{"formula": "low-density non-crystalline InGaZnO4 (mass density 4.75 g/cm³)", "case": "O atom (bonded to 1 In and 2 Ga; 3.19 Å from the defect) at interstitial H (charge -1; as a hydroxyl; nearest metals Zn at 2.5 Å, In at 2.7 Å, In at 2.7 Å, Ga at 2.9 Å and Ga at 3.6 Å)", "xc": "HSE06 on r2SCAN geometries", "remark": "such values missed their lab check; a learned potential made the glass; it may ionize in a larger cell; metals trap two of the electrons, and in HSE06 such forms are almost never as stable as charge +1", "C_Q(¹⁷O) [MHz]": 4.42}
{"formula": "α-quartz O2Si", "sg": "#154", "case": "Sn-P pair (SnSi–PSi), charge +1, atom: P with 4 O at 1.52 to 1.54 Å, part of the defect", "xc": "r2SCAN ΔSCF", "remark": "such values missed their lab check, which had only other elements", "P 2p core-level binding energy shift relative to substitutional P on the Si site in charge state +1 [eV]": -0.35, "initial-state P 2p binding-energy shift with respect to the P_Si defect with charge +1 [eV]": -0.29, "final-state relaxation contribution to the P 2p BE shift (reference: P on the Si sublattice at charge +1) [eV]": -0.06}